Calculated properties

cubic indium sesquioxide, Sn–N defect pair (Sn_{In}–N_{O}), charge +1, spin 1/2, on the In site with 6 O at a mean 2.18 Å, about C1 symmetry, nucleus: In with 5 O at 2.16 to 2.23 Å and 1 N at 2.17 Å, 2.17 Å from the atom with the most spin | PBEsol on HSE06 geometries (remark: the isotropic part lacks core polarization) | isotropic hyperfine coupling constant a_iso for ¹¹⁵In -166 MHz | anisotropic ¹¹⁵In hyperfine interaction constant b (A∥ = a + 2b) 0.32 MHz